{"compound": "amorphous indium gallium zinc oxide with an atomic ratio of In:Ga:Zn = 4:1:1", "system": "O atom (bonded to 2 In, 1 Ga and 1 Zn; 2.83 Å from the defect) at interstitial H (charge -1; as a hydroxyl; nearest metals Zn at 2.3 Å, In at 2.5 Å, In at 2.6 Å, In at 2.6 Å and In at 2.8 Å)", "method": "r2SCAN", "remark": "such values missed their lab check; a learned potential made the glass; it may ionize in a larger cell; metals trap two of the electrons, and in HSE06 such forms are almost never as stable as charge +1", "NQCC C_Q for ¹⁷O [MHz]": -2.55, "η (EFG)": 0.31}
{"compound": "amorphous InGaZnO4 (cooled at 270 K/ps)", "system": "O atom (bonded to 1 In, 1 Ga and 1 Zn; 3.57 Å from the defect) at an O vacancy (charge +2; the missing O was bonded to 2 In and 1 Ga; nearest metals In at 2.6 Å, In at 2.6 Å, Zn at 2.8 Å, In at 2.9 Å and Ga at 3.1 Å)", "method": "HSE06 on r2SCAN geometries", "remark": "such values missed their lab check; a learned potential made the glass", "NQCC C_Q for ¹⁷O [MHz]": 6.59}
{"compound": "amorphous indium gallium zinc oxide with an atomic ratio of In:Ga:Zn = 3:1:1", "system": "O atom (bonded to 3 In at 2.08 to 2.28 Å), quenched, defect-free, sample ID 2", "method": "LAK on r2SCAN geometries", "remark": "such values missed their lab check; a learned potential made the glass", "NQCC C_Q for ¹⁷O [MHz]": 3.95}
{"compound": "amorphous In-Zn mixed oxide with a molar In-to-Zn ratio of 2:1", "system": "O atom (of a hydroxyl; neighbours In at 2.19 Å (which has 7 O), In at 2.29 Å (4 O), In at 2.43 Å (5 O); H at 1.000 Å; 1.0 Å from the defect) at interstitial H (charge -1; as a hydroxyl; nearest metals In at 2.5 Å, Zn at 2.6 Å, In at 2.7 Å, In at 2.9 Å and In at 2.9 Å)", "method": "r2SCAN", "remark": "such values missed their lab check; a learned potential made the glass; it may ionize in a larger cell; metals trap two of the electrons, and in HSE06 such forms are almost never as stable as charge +1; includes a lasting rearrangement of the glass", "NQCC C_Q for ¹⁷O [MHz]": -4.54, "η (EFG)": 0.27}